Within r²SCAN, SrPdGaGe2 (I-4m2) is found to have a real permittivity ε′ at 633 nm of 1.2 and an Im(ε) at 633 nm of 20. Within r²SCAN+rVV10, orthorhombic NbTe3 (Cmcm, No. 63) is found to have a real permittivity ε′ at 633 nm of 15 and an Im(ε) at 633 nm of 18. Within r²SCAN, trigonal Sr2PtIn6 (P-3m1, No. 164) is found to have a real permittivity ε′ at 633 nm of -13 and an Im(ε) at 633 nm of 15. Within r²SCAN, monoclinic Mg4Ga2Al5 (P2/m, No. 10) is found to have a real permittivity ε′ at 633 nm of -33 and an Im(ε) at 633 nm of 23.